1. rock salt LaTe (Fm-3m): PBE density of states within about 0.2 eV of the Fermi level 0.722 states/eV per atom, mean Fermi velocity 6.209 10⁵ m/s, Drude plasma energy (mean over directions) 4.811 eV, resistivity times mean free path, ρλ (mean over directions) 14.09 10⁻¹⁶ Ω m²
2. Cd3P2 (Pn-3m): r2SCAN density of states within about 0.2 eV of the Fermi level 0.070 states/eV per atom
3. Cd4SSe3 (Pmm2): optB88-vdW (remark: doubtful) density of states within about 0.2 eV of the Fermi level 0.041 states/eV per atom
4. NiCoPd2O4 (P2/m): PBEsol density of states within about 0.2 eV of the Fermi level 0.532 states/eV per atom, spin polarisation near the Fermi level 47.71 %, largest spin moment on one atom 0.586 μB